{"compound": "Na2HgSn", "space_group": "Cmcm", "method": "r²SCAN+rVV10", "shear modulus of elasticity [GPa]": 14, "E [GPa]": 34}
{"compound": "Ni2MnFeH2Te2O12", "space_group": "P21", "method": "r²SCAN+U", "shear modulus of elasticity [GPa]": 79, "E [GPa]": 203}
{"compound": "HfW4O12", "space_group": "I4/mmm", "method": "r²SCAN+U", "shear modulus of elasticity [GPa]": 107, "E [GPa]": 267}
{"compound": "Mn3WN4", "space_group": "P-43m", "method": "r2SCAN", "shear modulus of elasticity [GPa]": 54, "E [GPa]": 142}
{"compound": "SnMoO4", "space_group": "C2", "method": "r2SCAN", "shear modulus of elasticity [GPa]": 10, "E [GPa]": 22}
{"compound": "Mn3Si6O16", "space_group": "P-1", "method": "r²SCAN+U+rVV10", "shear modulus of elasticity [GPa]": 29, "E [GPa]": 77}
{"compound": "Mo5O14Cl2", "space_group": "P21", "method": "r²SCAN+rVV10", "shear modulus of elasticity [GPa]": 27, "E [GPa]": 59}
{"compound": "CoZn", "space_group": "R-3m", "method": "r2SCAN", "shear modulus of elasticity [GPa]": 49, "E [GPa]": 133}